Calculated properties

According to DFT-PBEsol, the (11-20) surface of Co2Cu (space group P-3m1) (6.2 Å film) has a mean nearest-neighbour distance of 2.355 Å, a distance between the top and bottom atomic planes of the slab of 4.905 Å and a min. internuclear distance of 2.312 Å.
At the DFT-PBE level, the (001) face of TaAl$_{12}$ (space group Im$\bar{3}$) (7.7 Å thin film) shows a mean nearest-neighbour distance of 2.722 Å, a distance between the top and bottom atomic planes of the slab of 6.437 Å and a min. internuclear distance of 2.665 Å.
According to DFT-PBEsol, the (001) face of rock-salt VC (4.1 Å thin film) has a mean nearest-neighbour distance of 1.995 Å, a distance between the top and bottom atomic planes of the slab of 2.132 Å and a min. internuclear distance of 1.995 Å.
At the DFT-PBE level, the (11-20) surface of WSiC2 (space group P63mc) (6.2 Å film) shows a mean nearest-neighbour distance of 1.893 Å, a distance between the top and bottom atomic planes of the slab of 4.800 Å and a min. internuclear distance of 1.806 Å.
According to DFT-PBE, the (11-20) surface of wurtzite GaP (space group P63mc) (5.8 Å film) has a mean nearest-neighbour distance of 2.352 Å, a distance between the top and bottom atomic planes of the slab of 4.255 Å and a min. internuclear distance of 2.323 Å.
At the DFT-PBEsol level, a (100) film of PdNi (about 13 Å thick ({111} on the underlying cubic axes), with Au for the outermost Pd) shows a mean nearest-neighbour distance of 2.509 Å, a geometric thickness (center to center of the outermost atoms) of 11.05 Å and a nearest-neighbour separation between a substitutional atom and the host film of 2.592 Å.
At the DFT-r2SCAN level, the (001) face of rock-salt CdO (14.1 Å thin film) shows a mean nearest-neighbour distance of 2.358 Å, a distance between the top and bottom atomic planes of the slab of 11.83 Å and a min. internuclear distance of 2.350 Å.
At the DFT-PBEsol level, the (101) face of TiSb$_{2}$ (space group I4/mcm) (6.5 Å thin film) shows a mean nearest-neighbour distance of 2.760 Å, a distance between the top and bottom atomic planes of the slab of 5.100 Å and a min. internuclear distance of 2.710 Å.
At the DFT-PBE level, the (010) face of HfZrN (space group Cmmm) (15.4 Å thin film) shows a mean nearest-neighbour distance of 2.233 Å, a distance between the top and bottom atomic planes of the slab of 14.35 Å and a min. internuclear distance of 2.192 Å.
At the DFT-PBEsol level, the (11$\bar{2}$0) face of CdZnSSe (space group R3m) (12.0 Å thin film) shows a mean nearest-neighbour distance of 2.391 Å, a distance between the top and bottom atomic planes of the slab of 11.00 Å and a min. internuclear distance of 2.283 Å.
According to DFT-PBEsol, the (0001) surface of Zr3CN (space group R-3) (10.5 Å film) has a mean nearest-neighbour distance of 2.189 Å, a distance between the top and bottom atomic planes of the slab of 9.107 Å and a min. internuclear distance of 2.088 Å.
According to DFT (LDA), the (110) face of fluorite CdF$_{2}$ (space group Fm$\bar{3}$m) (7.5 Å thin film) has a mean nearest-neighbour distance of 2.238 Å, a distance between the top and bottom atomic planes of the slab of 5.710 Å and a min. internuclear distance of 2.211 Å.
According to rev-vdW-DF2, a sheet of 2H-WTe2 (space group P63/mmc) (1 layer) has a mean nearest-neighbour distance of 2.732 Å, a geometric thickness (center to center of the outermost atoms) of 3.631 Å and an a of 3.537 Å.
At the DFT-PBEsol level, the (10$\bar{1}$0) face of MoB$_{2}$ (space group P6$_{3}$/mmc) (7.6 Å thin film) shows a mean nearest-neighbour distance of 1.886 Å, a distance between the top and bottom atomic planes of the slab of 5.475 Å and a min. internuclear distance of 1.665 Å.
At the DFT-PBEsol level, a sheet of MoW3S8 shows a mean nearest-neighbour distance of 2.397 Å, a geometric thickness (center to center of the outermost atoms) of 3.132 Å, an a of 6.290 Å, a mean interatomic distance between molybdenum and its 6 nearest neighbouring atoms of 2.397 Å and a mean interatomic distance between tungsten and its 6 nearest neighbouring atoms of 2.398 Å.
At the DFT-PBEsol level, the (11$\bar{2}$0) face of Ta$_{2}$BP (space group R$\bar{3}$m) (10.0 Å thin film) shows a mean nearest-neighbour distance of 2.279 Å, a distance between the top and bottom atomic planes of the slab of 8.946 Å and a min. internuclear distance of 2.155 Å.